Within SevenNet-0+D3(BJ) (machine-learned potential), InSeF (C2/m, no. 12) (remark: without LO-TO splitting) is found to have a highest Γ-point phonon frequency of 361 1/cm. Co₃Zn₄ intermetallic (R-3m, no. 166) was studied in HISS, where its computed Eg equals 0.00 eV. ordered ZrTa₁.₅Nb₀.₅N (P4mm, no. 99) was studied in N12 (remark: doubtful: it includes the strain energy of another functional's geometry), where its E_form equals -0.80 eV atom⁻¹. Ta₂W₂Ru intermetallic (I4/mmm, no. 139) was studied in LDA, where its mean atomic volume equals 15.7 Å^3/atom. the titanium nickel silicide Ti₂Ni₃Si₄ (P-3m1, no. 164) was studied in SCAN, where its average DOS within approximately ±0.2 eV of the Fermi level equals 0.397 states/eV per atom. IrGe (F-43m) was studied in r²SCAN, where its average DOS within approximately ±0.2 eV of the Fermi level equals 0.393 states/eV per atom, its avg. Fermi velocity vF equals 8.319 10⁵ m/s, its shear modulus (VRH average) equals 14.26 GPa, its Young's modulus (Voigt–Reuss–Hill average) equals 41.35 GPa, its energy relative to the Pnma phase equals 485.3 meV atom⁻¹ and its isotropic Poisson ratio (VRH) equals 0.450. VTi2Si3C6 (P3m1) was studied in OFR2, where its mean atomic volume equals 11.5 Å^3/atom. the lithium calcium ruthenium oxide LiCa₂RuO₆ (I4/m, no. 87) was studied in HSE06, where its computed Eg equals 0.00 eV. Gd₆Cu₂ZnAg₃ intermetallic (I4mm, no. 107) was studied in SevenNet-l3i5 (machine-learned potential), where its K0 equals 63 GPa. K₂SeCl₄I₂ (I4/mmm, no. 139) was studied in HSE06, where its computed Eg equals 2.05 eV. Within HSE06, HfNb₂Ga₄ intermetallic (Immm, no. 71) is found to have an E_form of -0.40 eV atom⁻¹. Within PBEsol, RuAsSe (P2₁/c, no. 14) is found to have a conduction-band effective mass of 1.58 m₀.